DFT results

vdW-DF3-opt2 gives As4 Ba1 O6 Te1 (space group P6/mmm) a formation energy of -1.51 eV per atom.

HSE06 predicts that B1 Dy1 O3 (space group P-1) (remark: 4f levels left out) has a theoretical least direct gap of 6.76 eV.

HSE06 defect energies in mass action predicts that niobium-doped MoS2 containing 20 mol% WS2, with a dopant concentration of 10^20.26 cm⁻³, grown at 1100 °C and anion share 0.9 (remark: an upper limit) has a log10 of the compensating charge per cm³ of 12.

r2SCAN gives the (11-22) SrPtSb-type BaPtAs surface a work function of 3.21 eV.

PBEsol predicts that Ca1 Ge2 Sc1 (space group Pmmn) has a formation energy of -0.77 eV per atom.

VASP (PBEsol) gives a Σ7(21-30) ruthenium bicrystal with both B and P at the interface a boundary energy of -0.595 J/m², an embrittling potency of 0.491 eV per solute and a boundary expansion of 0.734 Å.

PET-MAD corrected by r²SCAN, by classical dynamics gives Ag1 K1 S4 Y2 (space group R3m) (element: Ag, temperature: 600, vacancies: 0) a log tracer diffusion coefficient of Ag (or its upper limit) at 600 K in the perfect crystal of -4.85 log₁₀ of cm²/s and a log10 of Ag's ionic conductivity (or its upper limit) at 600 K in the perfect crystal, in dynamics under a potential corrected by DFT of -0.36 S/cm.

r2SCAN gives Ir2 La1 Si2 (space group I4/mmm) a density of 10.90 g/cm³, a cohesive energy of 6.63 eV/atom and a states at Fermi level of 0.31 per eV per atom.

Our DFT code (PBEsol) gives MoS2: monolayer MoS2 with 2 C and 2 H added, and 2 S removed, structure 4b894f an energy from the start of -0.26 eV.

PBE gives the (100) L10 CuAu surface a work function of 4.68 eV.

r²SCAN+rVV10 predicts that Ga3 Hg1 Te2 (space group P3m1) has an exfoliation energy of 21.5 meV/Å².

r²SCAN+rVV10 predicts that Ba1 Ge1 H1 In1 (space group R-3m) has a net magnetic moment of 0.00 μB per atom.

r2SCAN gives the (321) Mo1 Sb2 Si1 Ti4 surface (space group I4/mcm) a surface energy of 1.57 J/m².

band alignment in G0W0 (on r²SCAN's bands) gives the (0001) surface of HfNCl (space group R-3m) an ionisation energy by G0W0 of 7.64 eV and an electron affinity by G0W0 at the most stable face of 4.08 eV.

PBE gives Ba1 In3 Sn2 Y4 (space group P4/mmm) a formation energy of -0.55 eV per atom.

PET-MAD (on structures that it relaxed, not DFT) gives the (210) Cu1 Mg1 P1 surface (space group Pnma) a barrier to splitting gaseous H2O by a learned potential, which relaxed the structures of 0.00 eV and a barrier to splitting adsorbed H2O by a learned potential, which relaxed the structures of 0.53 eV.

r²SCAN+rVV10 gives Cl6 Li1 Rb2 Tl1 (space group Fm-3m) a density of 3.74 g/cm³, an energy above competing phases of 4 meV/atom and a cohesive energy of 3.12 eV/atom.

r²SCAN+rVV10 gives Cd1 Cl6 Pb1 (space group P312) a density of 4.01 g/cm³, an energy above competing phases of 47 meV/atom and a cohesive energy of 2.63 eV/atom.

the Bethe-Salpeter equation (on r²SCAN's bands) predicts that Li2 S3 Sn1 (space group C2/c) has a binding energy of the lowest singlet exciton by the Bethe-Salpeter equation of 0.196 eV, a separation of the lowest singlet from the first that isn't dark of 194 meV and a height of the lowest singlet exciton above the lowest triplet of 49.9 meV.

r2SCAN gives Al2 Mg1 S4 (space group Fd-3m) a net magnetic moment of 0.00 μB per atom.

r2SCAN gives the (311) Pt1 Zn2 Zr1 surface (space group Fm-3m) a surface energy of 1.40 J/m².

band alignment in G0W0 (on r²SCAN's bands) predicts that the (0001) As4 Cl1 Na1 O6 surface (space group P6/mmm) has an ionisation energy by G0W0 of 7.53 eV and an electron affinity by G0W0 at the most stable face of 1.96 eV.

PBEsol gives ZrBH (space group R-3m) a density of 6.02 g/cm³ and a states at Fermi level of 0.12 per eV per atom.

PBE gives Cu1 Te2 Zn1 (space group Pmc21) a volume of 27.5 Å³ per atom.

r²SCAN+rVV10 gives the (111) Ni1 P1 Rh1 surface (space group P4/nmm) (without spin polarization) a surface energy of 1.93 J/m².

r2SCAN predicts that ThOS (space group P4/nmm) has a density of 8.68 g/cm³, an energy above competing phases of -103 meV/atom and a cohesive energy of 7.27 eV/atom. When ThOS (P4/nmm) is measured, the density is 8.78 g/cm³ (PbFCl type, X-ray density).

r²SCAN+rVV10 predicts that the (10-14) K1 Te2 Zr1 surface (space group R-3m) has a work function of 3.22 eV.

r²SCAN+rVV10 predicts that Al1 Li1 Te2 (space group I-42d) has a formation energy of -0.83 eV per atom.

r²SCAN+rVV10 gives the (110) surface of Heusler YPd2Pb (space group Fm-3m) a work function of 3.62 eV.

r2SCAN predicts that Ga1 Zr1 (space group I41/amd) has a density of 6.96 g/cm³, an energy above competing phases of -56 meV/atom, a cohesive energy of 4.99 eV/atom and a states at Fermi level of 0.47 per eV per atom.

r2SCAN gives Rh3Te8 (space group R-3) a density of 8.02 g/cm³, an energy above competing phases of -10 meV/atom, a cohesive energy of 3.53 eV/atom and a states at Fermi level of 0.30 per eV per atom.

VASP (PBEsol with hybrid band edges) gives 10^19.8 cm⁻³ Ga-doped silicon grown at a temperature of 850 °C a log10 of the holes per cm³ of 19.80, an acceptor level of 0.0431 eV and a supersaturation of 0.205 eV.